- NiCr3O6 [R-3]: r2SCAN+U largest atomic magnetic moment 2.39 Bohr magnetons, net magnetization 0.00 T, energy advantage of parallel spin alignment over the best alternative arrangement -19 meV per magnetic atom